First-principles data

We ran PBEsol on Ir2MoZr3 (Cmmm) (fixed Ti3MoIr2 cell) and found that its near-Fermi-level density of states (DOS, window half-width ≈ 0.2 eV) is 0.447 states/eV per atom.
We ran PBEsol on PtPdF6 (R-3) (+1% axial strain in the [0001] direction) and found that its near-Fermi-level density of states (DOS, window half-width ≈ 0.2 eV) is 1.164 states/eV per atom, its strain energy per atom is 0.134 meV atom⁻¹ and its uniaxial stress σ (positive in tension) is 0.380 GPa.
When SnSc3O (Pm-3m) is calculated with HSE06, the near-Fermi-level density of states (DOS, window half-width ≈ 0.2 eV) is 0.856 states/eV per atom.
When NbW4Mo (C2/m) is calculated with HSE06, the near-Fermi-level density of states (DOS, window half-width ≈ 0.2 eV) is 0.300 states/eV per atom.
When PtCu2 (P-3m1) is calculated with r²SCAN+rVV10+SOC, the near-Fermi-level density of states (DOS, window half-width ≈ 0.2 eV) is 0.343 states/eV per atom and the ⟨v_F⟩ is 8.211 10⁵ m/s.
We ran AM05 on GaAu2AgBa (I-4m2) and found that its near-Fermi-level density of states (DOS, window half-width ≈ 0.2 eV) is 0.369 states/eV per atom.
We ran r²SCAN+SOC on Ni6CuNb (Cmmm) ((001)-plane biaxial strain: -3%) and found that its near-Fermi-level density of states (DOS, window half-width ≈ 0.2 eV) is 0.931 states/eV per atom, its strain energy per atom is 22.83 meV atom⁻¹ and its average of the two in-plane principal stresses (tension taken as positive) is -10.88 GPa.
We ran HSEsol on Sn2YZn (P4/mmm) (fixed MgYSn2 cell) (remark: doubtful: the k-mesh, or the interpolation on it, may be too coarse) and found that its near-Fermi-level density of states (DOS, window half-width ≈ 0.2 eV) is 0.404 states/eV per atom and its ⟨v_F⟩ is 7.338 10⁵ m/s.
When MoNbN (P4/nmm) ((001)-plane biaxial strain: -2%) is calculated with vdW-DF3-opt2, the near-Fermi-level density of states (DOS, window half-width ≈ 0.2 eV) is 0.278 states/eV per atom, the strain energy per atom is 21.80 meV atom⁻¹ and the average of the two in-plane principal stresses (tension taken as positive) is -14.23 GPa.
When CuNi2Ta (P4/mmm) is calculated with LDA, the near-Fermi-level density of states (DOS, window half-width ≈ 0.2 eV) is 1.059 states/eV per atom and the ⟨v_F⟩ is 2.294 10⁵ m/s.
We ran PBEsol on Heusler AlNi2Ta and found that its near-Fermi-level density of states (DOS, window half-width ≈ 0.2 eV) is 0.579 states/eV per atom, its ⟨v_F⟩ is 3.509 10⁵ m/s, its polycrystalline shear modulus in the Voigt-Reuss-Hill approximation is 60.92 GPa, its E_VRH is 166.6 GPa, its elastic stiffness coefficient c11 is 252.3 GPa and its elastic stiffness coefficient c12 is 188.5 GPa.
We ran HSE06 on Ni5Mn (Cmmm) and found that its near-Fermi-level density of states (DOS, window half-width ≈ 0.2 eV) is 0.285 states/eV per atom, its spin polarization near the Fermi level is -25.65 % and its largest local spin magnetic moment μ_spin is 3.996 Bohr magnetons.
When Mo2WTaC4 (Pmm2) is calculated with LAK, the near-Fermi-level density of states (DOS, window half-width ≈ 0.2 eV) is 0.372 states/eV per atom.
We ran WC on Cu3Pt (Pmmm) and found that its near-Fermi-level density of states (DOS, window half-width ≈ 0.2 eV) is 0.364 states/eV per atom and its ⟨v_F⟩ is 6.567 10⁵ m/s.
We ran rev-vdW-DF2 on beta-lithium aluminide ((110)-plane biaxial strain: +0.75%) and found that its near-Fermi-level density of states (DOS, window half-width ≈ 0.2 eV) is 0.185 states/eV per atom, its ⟨v_F⟩ is 5.453 10⁵ m/s, its strain energy per atom is 0.644 meV atom⁻¹ and its average of the two in-plane principal stresses (tension taken as positive) is 0.859 GPa.
We ran BLYP on ordered Ta0.5Nb0.5W2 (P-3m1) and found that its near-Fermi-level density of states (DOS, window half-width ≈ 0.2 eV) is 0.465 states/eV per atom.
When ordered Zr0.5Ti1.5N (Amm2) is calculated with PBEsol, the near-Fermi-level density of states (DOS, window half-width ≈ 0.2 eV) is 0.501 states/eV per atom.
When Cu2GeS2Se (Imm2) (-0.5% biaxial strain in the (001) plane) is calculated with WC, the near-Fermi-level density of states (DOS, window half-width ≈ 0.2 eV) is 0.060 states/eV per atom.
When Ta2Sc (Fd-3m) is calculated with PBEsol, the near-Fermi-level density of states (DOS, window half-width ≈ 0.2 eV) is 2.191 states/eV per atom, the Drude ħω_p (rms average over x, y and z) is 4.576 eV and the mean ρ_0 × λ over crystal directions is 6.719 10⁻¹⁶ Ω m².
We ran WC on Mo5Cu (Cmmm) and found that its near-Fermi-level density of states (DOS, window half-width ≈ 0.2 eV) is 1.094 states/eV per atom.
We ran HSE06 on SrGdAu2Ga2 (P-3m1) and found that its near-Fermi-level density of states (DOS, window half-width ≈ 0.2 eV) is 0.428 states/eV per atom, its spin polarization near the Fermi level is -12.72 % and its largest local spin magnetic moment μ_spin is 7.093 Bohr magnetons.
When PbRhCo2Y2 (C2/m) is calculated with vdW-DF-cx, the near-Fermi-level density of states (DOS, window half-width ≈ 0.2 eV) is 0.996 states/eV per atom, the spin polarization near the Fermi level is -33.85 % and the largest local spin magnetic moment μ_spin is 0.412 Bohr magnetons.
We ran PBEsol on Al2NiPt3Y2 (P3m1) and found that its near-Fermi-level density of states (DOS, window half-width ≈ 0.2 eV) is 0.553 states/eV per atom, its polycrystalline shear modulus in the Voigt-Reuss-Hill approximation is 50.48 GPa, its E_VRH is 133.9 GPa, its elastic stiffness coefficient c11 is 210.3 GPa, its elastic stiffness coefficient c12 is 116.9 GPa and its elastic stiffness coefficient c13 is 86.59 GPa.
We ran vdW-DF-cx on FeNbTa (Imma) and found that its near-Fermi-level density of states (DOS, window half-width ≈ 0.2 eV) is 1.107 states/eV per atom.